Ba2Pt2InSn3 in Cm, no. 8 by r²SCAN -> formation energy -0.81 eV/atom
K2UOSe3 in Immm, no. 71 by r2SCAN+rVV10 -> formation energy -1.74 eV/atom
Tl3Nd2DyS6 in C2/m, no. 12 by r2SCAN+rVV10 -> formation energy -1.70 eV/atom
KLiSr2Cl6 in R3 by r2SCAN+rVV10 -> formation energy -2.56 eV/atom
Fr3NpCl6 in C2/m, no. 12 by r2SCAN+rVV10 -> formation energy -2.36 eV/atom
NdPdSb2 in P4/nmm, no. 129 by r²SCAN -> formation energy -0.94 eV/atom
LaZnAsN in R3m, no. 160 by r²SCAN -> formation energy -0.87 eV/atom
Ni2Sb3As in Pm, no. 6 by r²SCAN -> formation energy -0.19 eV/atom